{"compound": "Cu₂InS₃", "space_group": "Cm, monoclinic", "method": "BEEF-vdW", "DOS near E_F (about ±0.4 eV) [states/eV per atom]": 0.517}
{"compound": "Ni₃Au₄", "space_group": "I4/mmm, tetragonal", "system": "neutral H in an interstitial position, 35-atom simulation cell", "method": "PBEsol", "DOS near E_F (about ±0.4 eV) [states/eV per atom]": 1.130, "spin polarization ratio near the Fermi energy [%]": -22.16, "total spin magnetic moment of the cell [μ_B]": 3.797, "largest local spin magnetic moment μ_spin [μ_B]": 0.481}
{"compound": "RuRh₂", "space_group": "P3̄m1, trigonal", "system": "neutral Ru vacancy, 27-atom simulation cell", "method": "PBEsol", "DOS near E_F (about ±0.4 eV) [states/eV per atom]": 1.157}
{"compound": "Sr₂Zn₄GaSn₃", "space_group": "P4̄m2, tetragonal", "method": "HSE06", "DOS near E_F (about ±0.4 eV) [states/eV per atom]": 0.218}
{"compound": "In₄Sb₃Se", "space_group": "I4̄2m, tetragonal", "system": "neutral antisite In on the Sb sublattice (site 1 of 2), 32-atom simulation cell", "method": "PBEsol", "DOS near E_F (about ±0.4 eV) [states/eV per atom]": 0.207}
{"compound": "Sr₆AgIn", "space_group": "C2/m, monoclinic", "system": "neutral antisite In on the Sr sublattice (13-fold site), 32-atom simulation cell", "method": "PBEsol", "DOS near E_F (about ±0.4 eV) [states/eV per atom]": 0.956}
{"compound": "Sr₂Pt₄Ga₃As", "space_group": "C222, orthorhombic", "method": "r²SCAN", "remark": "doubtful: the cells may differ in a second way, such as a distortion that only some of them made, so their differences needn't come from the stated change", "DOS near E_F (about ±0.4 eV) [states/eV per atom]": 0.364}
{"compound": "CaZn4Ge3", "space_group": "P4/mmm", "method": "HISS", "DOS near E_F (about ±0.4 eV) [states/eV per atom]": 0.118}
{"compound": "Hf₅GaSb₃", "space_group": "P6₃/mcm, hexagonal", "system": "Al atom occupying a Ga lattice site, 1 in every 4 substituted", "method": "OFR2", "DOS near E_F (about ±0.4 eV) [states/eV per atom]": 0.413}
{"compound": "ZrMnZn₄", "space_group": "F4̄3m, cubic", "system": "neutral O in an interstitial position, 24-atom simulation cell", "method": "r²SCAN", "DOS near E_F (about ±0.4 eV) [states/eV per atom]": 0.473, "spin polarization ratio near the Fermi energy [%]": -22.74, "total spin magnetic moment of the cell [μ_B]": 7.601, "largest local spin magnetic moment μ_spin [μ_B]": 3.632}
{"compound": "CaCo₂B₂N", "space_group": "I4/mmm, tetragonal", "system": "Se atom occupying a N lattice site, 1 in every 5 substituted", "method": "r²SCAN", "remark": "doubtful: the run may have ended in a false, metastable or unconverged electronic or spin state", "DOS near E_F (about ±0.4 eV) [states/eV per atom]": 0.468, "spin polarization ratio near the Fermi energy [%]": -49.99, "total spin magnetic moment of the cell [μ_B]": 2.648, "largest local spin magnetic moment μ_spin [μ_B]": 0.785}
{"compound": "W4Al3InO16", "space_group": "P-1", "method": "AM05", "DOS near E_F (about ±0.4 eV) [states/eV per atom]": 0.442}
{"compound": "CsCl-type NiAl", "method": "WC", "DOS near E_F (about ±0.4 eV) [states/eV per atom]": 0.442}
{"compound": "Zr5Ti3N8", "space_group": "P4/mmm", "method": "HSE06", "DOS near E_F (about ±0.4 eV) [states/eV per atom]": 0.302}
{"compound": "Cu3Sn", "space_group": "P63/mmc", "system": "Ni substituting for Sn, 1 in 6", "method": "r²SCAN+rVV10", "DOS near E_F (about ±0.4 eV) [states/eV per atom]": 0.326}
{"compound": "Sr₂AgGa", "space_group": "Amm2, orthorhombic", "system": "K atom occupying a Sr lattice site (next to 4 Ag and 3 Ga), 1 in every 12 substituted", "method": "HSE06", "DOS near E_F (about ±0.4 eV) [states/eV per atom]": 0.625}
{"compound": "Y₃Al₂", "space_group": "P4/mbm, tetragonal", "method": "PBEsol", "DOS near E_F (about ±0.4 eV) [states/eV per atom]": 1.233}
{"compound": "Ba₃SrMg₈", "space_group": "R3m, rhombohedral", "system": "neutral Sr vacancy, 48-atom simulation cell", "method": "WC", "DOS near E_F (about ±0.4 eV) [states/eV per atom]": 0.875}
{"compound": "V₅Mo₄", "space_group": "I4/mmm, tetragonal", "system": "neutral N in an interstitial position, 27-atom simulation cell", "method": "OFR2", "DOS near E_F (about ±0.4 eV) [states/eV per atom]": 0.800}
{"compound": "Ca₂Ni₃CuGa₄", "space_group": "P4̄m2, tetragonal", "system": "neutral antisite Cu on the Ga sublattice (site 3 of 3), 30-atom simulation cell", "method": "r²SCAN+rVV10", "DOS near E_F (about ±0.4 eV) [states/eV per atom]": 0.495}
{"compound": "ZrNbGa", "space_group": "I4/mmm", "method": "HSE06", "DOS near E_F (about ±0.4 eV) [states/eV per atom]": 0.642}
{"compound": "La₄NiGa₃", "space_group": "Pmm2, orthorhombic", "system": "neutral antisite La on the Ni sublattice, 32-atom simulation cell", "method": "r²SCAN+rVV10", "DOS near E_F (about ±0.4 eV) [states/eV per atom]": 0.852}
{"compound": "CuAl2-type AgIn₂", "system": "Na atom occupying an Ag lattice site, x_Na = 12.5%", "method": "HSE12s", "DOS near E_F (about ±0.4 eV) [states/eV per atom]": 0.364}
{"compound": "SrNbIr", "space_group": "P4/nmm", "method": "vdW-DF-cx", "DOS near E_F (about ±0.4 eV) [states/eV per atom]": 0.810}